| compound | symmetry | theory | result |
|---|---|---|---|
| Bi2GeO5 | Cm | r2SCAN meta-GGA | elastic tensor component C46 1.5 GPa |
| SrAl3Ge | I4mm | r2SCAN meta-GGA | elastic tensor component C11 65.9 GPa; elastic tensor component C12 46.0 GPa; elastic tensor component C13 53.8 GPa; elastic tensor component C33 84.6 GPa; elastic tensor component C44 33.8 GPa; elastic tensor component C66 28.8 GPa |
| C6H10EuN3O11P2 | C2/c | r2SCAN+rVV10 | elastic tensor component C11 87.3 GPa; elastic tensor component C12 16.7 GPa; elastic tensor component C13 12.2 GPa; elastic tensor component C22 49.0 GPa; elastic tensor component C23 13.4 GPa; elastic tensor component C33 73.8 GPa |
| Sc5TaC4 | C2/m | r2SCAN meta-GGA | elastic tensor component C46 -4.4 GPa |